Calculations on ZrV₃Si₄ (space group Pm) (in the unit cell of ZrTi₃Si₄) with DFT (PBE) yield a density of states within about 0.2 eV of the Fermi level of 0.885 states/eV per atom.
Calculations on antiperovskite Cr3GaN (space group Pm-3m) with LAK yield a density of states within about 0.2 eV of the Fermi level of 0.899 states/eV per atom.
With revPBE, we obtain for C49 TiSi₂ a density of states within about 0.2 eV of the Fermi level of 0.269 states/eV per atom.
Calculations on ordered Zr₀.₅Ti₀.₅Si (space group Pmmm) (under 6 GPa pressure) with DFT (PBE) (remark: doubtful: the k-mesh, or the interpolation on it, may be too coarse) yield a density of states within about 0.2 eV of the Fermi level of 0.488 states/eV per atom and a mean Fermi velocity of 5.040 10⁵ m/s.
Calculations on NbMoSe2Te2 (space group P-6m2) with LAK yield a density of states within about 0.2 eV of the Fermi level of 0.777 states/eV per atom.
With r2SCAN+rVV10, we obtain for NiAs-type NiSe a density of states within about 0.2 eV of the Fermi level of 0.606 states/eV per atom and a mean Fermi velocity of 4.368 10⁵ m/s.
With DFT (PBEsol), we obtain for Sr₂TiNbO₆ (space group Fm3̄m) (uniaxial strain ε = +1.5% along [110]) a density of states within about 0.2 eV of the Fermi level of 0.206 states/eV per atom, an energy relative to the unstrained cell of 2.045 meV/atom and a uniaxial stress, positive in tension of 3.606 GPa.
Calculations on PtPb (space group P6₃/mmc) with DFT-LDA yield a density of states within about 0.2 eV of the Fermi level of 0.511 states/eV per atom and a mean Fermi velocity of 7.567 10⁵ m/s.
Calculations on CuGe₂HfO₅ (space group P3m1) with LAK yield a density of states within about 0.2 eV of the Fermi level of 0.184 states/eV per atom and a largest spin moment on one atom of 0.058 μB.
With r2SCAN meta-GGA, we obtain for TiWAl₂ (space group Pmmm) (+6.75% [001]/[010] shear strain) a density of states within about 0.2 eV of the Fermi level of 0.467 states/eV per atom, a mean Fermi velocity of 4.485 10⁵ m/s, an energy relative to the unstrained cell of 27.25 meV/atom and a shear stress of 8.325 GPa.
With DFT (PBE), we obtain for PbGe₃ (space group R3m) (in the unit cell of SnGe₃) a density of states within about 0.2 eV of the Fermi level of 0.142 states/eV per atom.
With r2SCAN meta-GGA, we obtain for ordered Sn₀.₇₅Ge₀.₂₅ (space group C2/m) a density of states within about 0.2 eV of the Fermi level of 0.412 states/eV per atom.